Calculated properties

[CCSD(T)//ωB97X-D3(BJ)] the gas-phase dissociative electron attachment e⁻ + BCl2(OtBu) → BCl2 + OtBu⁻ (remark: not checked against measurements): thermochemical threshold at 0 K = 3.99 eV
[hybrid DFT (HSE06)] diamond (carbon), substitutional iron, charge +1, spin 1/2, about D2d symmetry, nucleus: C with 4 C at 1.51 to 1.55 Å, 2.56 Å from the atom with the most spin, mean of 8 alike: isotropic ¹³C hyperfine coupling constant = 5.02 MHz, anisotropic ¹³C HFC A_aniso (A∥ = A_iso + 2A_aniso) = 1.37 MHz, ∫(ρ↑ − ρ↓) dV over the atom's Voronoi cell = 0.002 electrons, l = 0 projected spin population in the atom's PAW sphere = 0.001 electrons, local p-channel spin population (PAW-sphere projection) = 0.002 electrons
[r²SCAN with half a core hole] amorphous mixed oxide of indium, gallium and zinc in the atomic proportions 2:1:1, O atom (neighbours Ga at 1.86 Å (which has 4 O), Ga at 1.98 Å (5 O), In at 2.19 Å (6 O)), defect-free quenched configuration #6, spectral broadening 1 eV, measured ZnO peak used as the energy calibration standard (remark: such values missed their lab check; a learned potential made the glass): O K-edge onset energy (σ = 0.25 Mb) = 532.22 eV, O K-edge XAS intensity-weighted average energy (IWAE, 528–548 eV) = 538.77 eV, energy of the 1st of 4 peaks in the oxygen K-edge X-ray absorption spectrum = 534.1 eV, O K-edge photoabsorption peak location (no. 2 of 4) = 535.9 eV, photon energy at the 3rd of 4 O K-edge absorption maxima = 540.0 eV, location of the 4th of 4 maxima in the O K-edge absorption cross-section = 546.3 eV
[ωB97X-D3(BJ)] gas-phase ligand-exchange TS for SnH2Cl2 + BH3 → SnH3Cl + BH2Cl, reaction path with 2S+1 = 1: breaking Sn–Cl bond length = 2.49 Å, order of the breaking tin-chlorine bond from Mayer analysis = 0.57, breaking B–H bond length = 1.25 Å, order of the breaking boron-hydrogen bond from Mayer analysis = 0.68, length of the forming Sn–H bond = 2.05 Å, MBO(Sn···H) for the bond being formed = 0.27